Calculated properties

[MoO(HPO4)(H2O)4] species in an aqueous medium, distorted octahedral, singlet, ligand bound by 1 phosphoryl O, protonated at phosphoryl O; ligand, in any protonation state: phosphate / B3LYP-D4/C-PCM with no outer waters / highest harmonic vibrational frequency: 3804 cm⁻¹
aqueous [Zr(C3H2O4)(OH)(H2O)4]⁺, distorted pentagonal bipyramidal, singlet, ligand bound by 2 carboxyl O; ligand, in any protonation state: malonate / B3LYP-D4/C-PCM with no outer waters / highest harmonic vibrational frequency: 3860 cm⁻¹
aqueous [Cr(NH3)(H2O)5]²⁺ ion, OC-6 geometry, quintet / B3LYP-D4/C-PCM with no outer waters / highest harmonic vibrational frequency: 3838 cm⁻¹
aqueous [Ge(C3H4O3)(OH)3]⁻, trigonal bipyramidal, singlet, ligand bound by 1 alcohol O and 1 carboxyl O; ligand, in any protonation state: L-lactate / B3LYP-D4/C-PCM with no outer waters / highest harmonic vibrational frequency: 3805 cm⁻¹
aqueous species WOF5²⁻, S = 1/2 state in an octahedral environment / B3LYP-D4/C-PCM with no outer waters / highest harmonic vibrational frequency: 924 cm⁻¹
aqueous [Hf(C6H5O)(OH)(H2O)6]²⁺ ion, dodecahedral, singlet, ligand bound by 1 phenolic O; ligand, in any protonation state: phenolate / B3LYP-D4/C-PCM with no outer waters / highest harmonic vibrational frequency: 3826 cm⁻¹
aqueous [Ce(NCS)(H2O)7]²⁺, dodecahedral, doublet, ligand bound by 1 N; ligand, in any protonation state: thiocyanate / B3LYP-D4/C-PCM with no outer waters / highest harmonic vibrational frequency: 3838 cm⁻¹
aqueous species TiO(C2H4NO2)2(OH)2²⁻, distorted octahedral, singlet, ligand bound by 2 amine N and 1 carboxyl O; ligand, in any protonation state: glycinate / B3LYP-D4/C-PCM with no outer waters / highest harmonic vibrational frequency: 3823 cm⁻¹
[PtCl(OH)2(H2O)]- in aqueous media, square-planar geometry, singlet state / B3LYP-D4/C-PCM with no outer waters / highest harmonic vibrational frequency: 3786 cm⁻¹
[Ta(C6H10NO4)(OH)2(H2O)] species in an aqueous medium, distorted pentagonal bipyramidal, singlet, ligand bound by 2 alcohol O, 1 amine N and 1 carboxyl O; ligand, in any protonation state: bicinate / B3LYP-D4/C-PCM with no outer waters / highest harmonic vibrational frequency: 3823 cm⁻¹